Task: estimate the r2SCAN result for Bi2Mg4O9 (No. 165) (evaluated at temperature T = 600 K).
Answer: lattice thermal conductivity κL in the a direction 3.6 W m-1 K-1, phonon thermal conductivity along b 3.6 W m-1 K-1 and lattice part of the thermal conductivity along c 4.1 W m-1 K-1

Task: estimate the r2SCAN result for scheelite-type AsLaO4 (evaluated at temperature T = 300 K).
Answer: lattice component of thermal conductivity (κl) 6.3 W m-1 K-1, κL (isotopically pure) 6.3 W m-1 K-1, phonon thermal conductivity for a grain size of 100 nm 4.5 W m-1 K-1, lattice thermal diffusivity 2.7 mm²/s, isochoric heat capacity per unit volume 2.33 MJ/(m³ K) and specific-heat-weighted anharmonic phonon linewidth in percent of frequency 1.3